Computed values

Within r2SCAN+rVV10, Fr₃RhCl₆ (C2/m, monoclinic) is found to have an energy offset between the first and second valence bands of 0.00 eV.

Within r2SCAN shifted to the HSE06 gap with spin–orbit coupling, CdTe (P4₂/mnm, tetragonal) is found to have a refractive index in the long-wavelength limit of 2.61, an electronic contribution to the dielectric constant of 6.81, a RI at 589 nm of 2.90, a long-wavelength Δn of 0.029, a Δn(589 nm) of 0.034 and an E_onset (direct absorption, α = 1/μm) of 1.53 eV. In the lab, CdTe (F-43m) shows a refractive index of 2.69 (at 10000 nm, 298 K). In the lab, CdTe (zincblende, F-43m) shows an electronic permittivity of 7.25.